Simulation summary

## ordered Ga0.5Al0.5N in P3m1
LAK results
theoretical band gap Eg: 3.98 eV